| Compound | Symmetry | System | Functional | Result |
|---|---|---|---|---|
| K3Rb3H4F2 | C2, monoclinic | - | PET-MAD-S 1.6 (machine-learned potential) | formation energy from the elements -1.15 eV per atom |
| CsRbBi2O5 | P1, triclinic | - | DFT-PBEsol | lattice parameter a 5.873 angstrom; b-axis lattice constant 6.659 angstrom; c 6.757 angstrom; ρ_calc 5.828 g cm⁻³; average distance from each atom to its closest neighbor 2.266 angstrom |
| Nb2Rh2InSb | I-42d, tetragonal | - | DFT-r2SCAN | bulk modulus B0 167 GPa |
| Y2Au2ZnHg2 | P-1, triclinic | - | DFT-HSE06 | calculated bandgap energy 0.00 eV |
| B20 CrGe | P213 | +1.5% uniaxial strain along [111] | DFT-PBEsol | DOS within ~0.2 eV of EF 0.971 states/eV per atom; spin polarisation near the Fermi level 30.24 %; maximum local spin moment 0.839 μ_B; E_strained − E_unstrained 2.280 meV/atom; longitudinal stress in uniaxial tension (+) or compression (−) 3.726 GPa |
| SnMoSSe3 | Pm | - | r2SCAN+rVV10 | formation energy from the elements -0.44 eV per atom |
| Ti4MoSi3 | Cmmm, orthorhombic | P = 2 GPa | PBEsol+DMFT | largest long-lived d-shell local moment in the paramagnetic state 0.170 μ_B; maximum instantaneous local moment of a d shell 1.681 μ_B; quasi-particle mass in units of the bare band mass 1.176 |
| In4AlAs5 | Cm, monoclinic | - | DFT-HSE06 | formation energy from the elements -0.42 eV per atom |